Calculated properties

PET-MAD-S 1.6 (machine-learned potential) gives the (110) face of CaSr5 [P4/mmm] (13.1 Å thick) a surface energy of 0.40 J m-2.

vdW-DF-cx predicts that the (001) face of Cu4Ti [Pnma] (6.4 Å thick) (remark: doubtful: it includes the strain energy of another functional's geometry) has a surface energy of 2.54 J m-2.

DFT (LDA) predicts that the (10-10) surface of Rb2LiCrBr6 [P-3m1] (12.6 Å film) (remark: doubtful: it includes the strain energy of another functional's geometry) has a surface energy of 0.18 J m-2.

DFT (LDA) gives the (001) surface of Li2TeS3 [P21/c] (11.5 Å film) (remark: doubtful: it includes the strain energy of another functional's geometry) a surface energy of 0.47 J m-2.